DFT results

| Compound | Case | Theory | Remark | ΔE_des of the etch product [eV] |
|---|---|---|---|---|
| (01-12) face of α-AlF3 after addition of one AlF3 formula unit | reaction Al(OiPr)* + 2 F* → AlF2(OiPr)(g) at the added Al atom (originally bonded to 5 F), 1.92 nm² surface cell | rev-vdW-DF2//r2SCAN+rVV10 | not checked against measurements | 3.44 |